- W2Mo2SSe7 (Pm), +4.5% biaxial strain in the (001) plane, other dimensions held: PBE+D3(BJ) electron effective mass m* 0.55 mₑ
- layered LiNbO₂, -1.2% axial strain in the [0001] direction: GLLB-SC electron effective mass m* 1.56 mₑ
- monoclinic Li₂CO₃, (100) plane strained biaxially by -1.5%: PBE electron effective mass m* 1.84 mₑ
- tetragonal Hf1 Mn1 O6 Sr2 (No. 87): AM05 (remark: doubtful) electron effective mass m* 0.88 mₑ
- orthorhombic O3 Pt1 Zn1 (No. 63), at 2 GPa: RPBE electron effective mass m* 0.97 mₑ
- tetragonal O4 Si1 Sn1 (No. 141): PBEsol electron effective mass m* 0.27 mₑ
- cristobalite-like BPO₄, (001) plane strained biaxially by -1.6%: PBEsol electron effective mass m* 0.57 mₑ
- InB2AlN4 (P3m1): PBE electron effective mass m* 0.38 mₑ